DFT results

tetragonal CaZnGa3 in I-4m2
functional: LDA
remark: doubtful: it includes the strain energy of another functional's geometry
enthalpy of formation: -0.42 eV/atom

Zr5VC6 in P-3m1
functional: r²SCAN+rVV10
enthalpy of formation: -0.94 eV/atom